DFT results

r2SCAN-D4//ωB97X-D3(BJ) predicts that the homogeneous gas-phase protolytic reaction between InCl3 and HBr producing InBrCl2 and HCl has a ΔHr(T = 298 K) of -18.3 kJ mol⁻¹. r2SCAN-D4//ωB97X-D3(BJ) predicts that the gas-phase silylation reaction MoOF4 + SiH2Cl2 → MoO(SiHCl2)F3 + HF (remark: not checked against measurements) has a ΔHr(T = 298 K) of 113.1 kJ mol⁻¹. r2SCAN-D4//ωB97X-D3(BJ) gives the homogeneous gas-phase protolytic reaction between WCl3I3 and HI producing WCl2I4 and HCl (remark: the same calculation in ωB97M-V missed its lab check on transition metals' reaction enthalpies) a ΔHr(T = 298 K) of 9.0 kJ mol⁻¹. r2SCAN-D4//ωB97X-D3(BJ) gives the gas-phase abstraction ScCp2Cl + CH3 → ScCp2 + CH3Cl (remark: the same calculation in ωB97M-V missed its lab check on transition metals' reaction enthalpies) a ΔHr(T = 298 K) of 153.2 kJ mol⁻¹. PW6B95-D3(BJ)//ωB97X-D3(BJ) gives the gas-phase ligand exchange Co(acac)2 + SiH(CH3)3 → CoH(acac) + Si(CH3)3(OC(CH3)(CHC(CH3)(O))) (acac: acetylacetonate) (remark: not checked against measurements) a ΔHr(T = 298 K) of 139.1 kJ mol⁻¹. r2SCAN-D4//ωB97X-D3(BJ) predicts that NiCl2 + SiH2I2 → NiClI + SiH2ClI (gas-phase ligand exchange) (remark: not checked against measurements) has a ΔHr(T = 298 K) of -36.4 kJ mol⁻¹. PBE0-D3(BJ)//ωB97X-D3(BJ) gives Mo(CH2CHCH2)4 + BH3 → MoH(CH2CHCH2)3 + BH2CH2CHCH2 (gas-phase ligand exchange) (remark: not checked against measurements) a ΔHr(T = 298 K) of 11.4 kJ mol⁻¹. PW6B95-D3(BJ)//ωB97X-D3(BJ) predicts that the gas-phase ligand exchange Ta(CH3)2F3 + Al(CH3)3 → Ta(CH3)3F2 + Al(CH3)2F (remark: not checked against measurements) has a ΔHr(T = 298 K) of -17.1 kJ mol⁻¹. PW6B95-D3(BJ)//ωB97X-D3(BJ) gives ReF6 + AlH(CH3)2 → ReHF5 + Al(CH3)2F (gas-phase ligand exchange) (remark: not checked against measurements; strong spin-orbit coupling is left out) a ΔHr(T = 298 K) of -110.3 kJ mol⁻¹. ωB97M-V//ωB97X-D3(BJ) predicts that the gas-phase ligand exchange Cu(P(CH3)3)(acac) + Zn(C2H5)2 → Cu(P(CH3)3)(C2H5) + Zn(C2H5)(acac) (acac: acetylacetonate) (remark: not checked against measurements) has a ΔHr(T = 298 K) of 7.2 kJ mol⁻¹, a ΔGr at 1 bar and 100 °C of 5.8 kJ mol⁻¹, a ΔGr at 1 bar and 200 °C of 5.4 kJ mol⁻¹, a ΔGr at 1 bar and 300 °C of 5.0 kJ mol⁻¹ and a ΔGr at 1 bar and 400 °C of 4.6 kJ mol⁻¹. PW6B95-D3(BJ)//ωB97X-D3(BJ) predicts that the gas-phase abstraction W((CH3)3CN)2(N(CH3)2)2 + CH3 → W((CH3)3CN)2(CH3NCH2)(N(CH3)2) + CH4 (remark: the same calculation in ωB97M-V missed its lab check on transition metals' reaction enthalpies) has a ΔHr(T = 298 K) of -71.9 kJ mol⁻¹. ωB97M-V//ωB97X-D3(BJ) gives the gas-phase silylation Ir(cod)Cp + SiH4 → Ir(SiH3)(cod) + CpH (cod: 1,5-cyclooctadiene) (remark: not checked against measurements) a ΔHr(T = 298 K) of 207.0 kJ mol⁻¹, a ΔGr at 1 bar and 100 °C of 187.5 kJ mol⁻¹, a ΔGr at 1 bar and 200 °C of 182.2 kJ mol⁻¹, a ΔGr at 1 bar and 300 °C of 176.7 kJ mol⁻¹ and a ΔGr at 1 bar and 400 °C of 171.3 kJ mol⁻¹. ωB97M-V//ωB97X-D3(BJ) (ωB97X-V for some structures) predicts that the homogeneous gas-phase protolytic reaction between WBr5 and HCOOH producing W(HCOO)Br4 and HBr (remark: this method missed its lab check on transition metals' reaction enthalpies; strong spin-orbit coupling is left out) has a ΔHr(T = 298 K) of -21.3 kJ mol⁻¹, a ΔGr at 1 bar and 100 °C of -9.3 kJ mol⁻¹, a ΔGr at 1 bar and 200 °C of -6.4 kJ mol⁻¹, a ΔGr at 1 bar and 300 °C of -3.7 kJ mol⁻¹ and a ΔGr at 1 bar and 400 °C of -1.1 kJ mol⁻¹. PBE0-D3(BJ)//ωB97X-D3(BJ) gives the gas-phase abstraction Rh(EtCp)(cod) + OH → Rh(cyclo[CH2CH2CHCHCH2CHCHCH])(EtCp) + H2O (cod: 1,5-cyclooctadiene) (remark: the same calculation in ωB97M-V missed its lab check on transition metals' reaction enthalpies) a ΔHr(T = 298 K) of -121.6 kJ mol⁻¹. PW6B95-D3(BJ)//ωB97X-D3(BJ) predicts that the gas-phase protolysis InCp + HCl → InCl + CpH has a ΔHr(T = 298 K) of -23.5 kJ mol⁻¹. PW6B95-D3(BJ)//ωB97X-D3(BJ) predicts that the abstraction Si(CH3)4(g) + CH3(g) → Si(CH2)(CH3)3(g) + CH4(g) has a ΔHr(T = 298 K) of -17.3 kJ mol⁻¹.